DFT results

| Crystal | System | Theory | Remark | Initial-state part of the Hf 4f7/2 shift (relative to Hf bonded to 3 N and 5 C in gaseous HfCp(NMe2)3) [eV] |
|---|---|---|---|---|
| hydroxylated hexagonal La2O3(0001), with 10.0 OH per nm² | Hf atom (in C7H11HfN; bonded to N and 5 C, and to 2 O of the surface) of the adsorbed product of the step O-H* + O-Hf(C5H5)(NMe2)2* → (O)2Hf(C5H5)(NMe2)* + HNMe2 (earlier: HfCp(NMe2)3 binds at O-H and loses NMe2 as HNMe2), coverage 0.83 per nm² | r²SCAN ΔSCF on r²SCAN+rVV10 geometries | not checked against measurements; one of several forms of this termination; the surface is metastable, as it has a lower form; the product may have lower forms; less sure for a transition metal in a compound | -0.52 |